Simulation summary

## rock-salt magnesium telluride
HSE results
calculated minimum direct band gap: 3.08 eV
density: 4.83 g/cm3
formation energy with respect to competing phases: 70 meV/atom
measured: MgTe (phase not stated): density = 3.86 g/cm³ (hexagonal); MgTe (zincblende, F-43m): band gap = 3.4 eV (direct, low temperature)

## rhombohedral sodium orthovanadate (space group R3c)
HSE results
calculated minimum direct band gap: 5.43 eV

## orthorhombic rubidium beryllium phosphide (RbBeP) (space group Cmce)
HSE results
calculated energy band gap: 1.78 eV

## Be2GaPTe2 (space group P3m1)
r²SCAN results
volume: 21.8 Å^3/atom

## Ir5In12 (space group P4/mmm)
r²SCAN results
density: 10.27 g/cm3
cohesive energy of the solid: 4.04 eV atom⁻¹
total density of states (TDOS) at E_F: 0.47 per eV per atom

## tetragonal manganese titanium nitride (MnTi3N3) (space group P4/mmm), double counting: following, kelvin: 600
PBEsol+DMFT at 600 K, paramagnetic results
PM-state E_gap (DMFT): 0.0 eV
DMFT mass enhancement: 2.1
DMFT electronic specific heat coefficient per formula unit: 17.9 mJ/(mol K²)
long-time μ_loc (DMFT): 1.3 μB
equal-time local moment from DMFT: 2.34 μB

## spinel zinc gallate (space group Fd-3m)
r²SCAN results
volume: 10.3 Å^3/atom

## orthorhombic Cs3Fe2Te4F (space group Imm2)
r2SCAN linear response, mean field results
mean-field Néel temperature T_N from linear-response theory: 1039 K